Calculated properties

Formula	Case	Functional	Remark	Base-10 logarithm of the per-site net rate in s⁻¹ at 150 °C, assuming no competing reactions	Base-10 logarithm of the per-site net rate in s⁻¹ at 250 °C, assuming no competing reactions	Base-10 logarithm of the per-site net rate in s⁻¹ at 350 °C, assuming no competing reactions
OH-terminated amorphous HfO2 (6.7 OH nm⁻²)	reaction O-H* + LaCp3 → O-La(C5H5)2* + CpH (LaCp3 = tris(cyclopentadienyl)lanthanum) at a full inhibitor layer of (dimethylamino)trimethylsilane (bound by SiMe3(NMe2) + H* → SiC3H9* + C2H7N; 2.5 per nm²), less one molecule per cell,, 1.19 nm² cell, gas at 10 Pa	transition-state theory on optB88-vdW//r²SCAN+rVV10	not checked against measurements; one patch of a glass that a learned potential made; with estimated vibrations	0.8	2.2	1.5